| formula | system | theory | remark | result |
|---|---|---|---|---|
| INT2 on the aqueous-phase pathway for Si–N bond breaking by H3PO4 in the Si(NHSiH3)(NH2)2-NH2 cluster model of silicon nitride | 3 further explicit waters, etchant at 1 mol/L, associative path; at this point: adduct | B3LYP-D4/C-PCM | - | silicon–nitrogen separation along the bond to the leaving group 1.756 angstrom; interatomic distance between Si and O in the new bond 1.879 angstrom |
| monoclinic zirconium(IV) oxide | substitutional Ir impurity at the Zr site (Ir_Zr), M_tot = 3 μ_B at q = +2, M_tot = 2 μ_B at q = +1 | HSE | the spin is unsure | (+/2+) thermodynamic transition level above the valence band edge 1.10 eV; (+/2+) thermodynamic transition level below the conduction band edge 4.19 eV |